First-principles data

When a sheet of Nb2CSTe (P3m1) (1 layer) is calculated with rVV10, the formation energy is -0.7 eV/atom. We ran MACE-MPA-0+D3(BJ) (machine-learned potential) on NaLi5O6 (R32) and found that its formation energy is -1.5 eV/atom.